DFT results

r²SCAN predicts that LaInSe2 in R-3m, rhombohedral has a G_Hill of 18.85 GPa, a Hill-averaged Young's modulus of 48.31 GPa, a c11 of 64.84 GPa, a c12 of 21.63 GPa, a c13 of 25.49 GPa and a c33 of 55.61 GPa.
PET-OMat-S (machine-learned potential) gives CaCuAl in Pnma, orthorhombic a G_Hill of 28.52 GPa, a Hill-averaged Young's modulus of 73.32 GPa, a Poisson's ratio ν_H in the Hill approximation of 0.285, a speed of sound (longitudinal, polycrystalline) of 5.129 km s⁻¹, a transverse acoustic velocity v_T in polycrystalline form of 2.810 km s⁻¹ and a θ_D^el of 343.6 K.
PET-MAD-S 1.6+D3(BJ) (machine-learned potential) predicts that Mg2Cd3Hg3Se2Te6 in P1 has a G_Hill of 11.94 GPa, a Hill-averaged Young's modulus of 32.66 GPa, a maximum zone-centre phonon frequency ω_max of the modelled cell of 279.0 1/cm, an enthalpy of mixing ΔH_mix from the Cm end members MgCd3SeTe3 and MgHg3SeTe3 of 0.796 meV per atom, a Poisson's ratio ν_H in the Hill approximation of 0.368 and a speed of sound (longitudinal, polycrystalline) of 3.071 km s⁻¹.
SevenNet-0+D3(BJ) (machine-learned potential) gives Zn8Se4Te3S in R3m a G_Hill of 15.72 GPa, a Hill-averaged Young's modulus of 43.33 GPa, a c11 of 86.01 GPa, a c12 of 49.46 GPa, a c13 of 43.11 GPa and a c33 of 90.03 GPa.